Calculated properties

## gaseous VMe3⁺, quartet, rearranged, cation of: trimethylvanadium
ωB97X-D3(BJ) results
d<sub>min</sub>(V–C): 2.023 Å